{"compound": "Mo(110)-(2×1) with 0.5 ML of O in threefold hollow sites", "system": "surface Mo atom (bonded to O, H and 10 Mo, and to N of the adsorbate; 1.1 Å below the adsorbate-free surface's top heavy atom) beside the adsorbed product of the step N2H4 → NHNH2* + H* (N2H4 dissociates at a bond to H), surface coverage 0.89 nm⁻²", "method": "r²SCAN ΔSCF on r²SCAN+rVV10 geometries", "remark": "the product may have lower forms", "Mo 3d5/2 core-level binding energy (CLBE, Fermi-level reference, aligned to one measured peak) [eV]": 228.24, "Mo 3d5/2 core-level shift with respect to the substrate line [eV]": 0.34, "initial-state part of BE(Mo 3d5/2) − BE(substrate Mo 3d5/2) [eV]": 0.46, "relaxation contribution to the Mo 3d5/2 chemical shift with respect to the substrate peak [eV]": -0.12}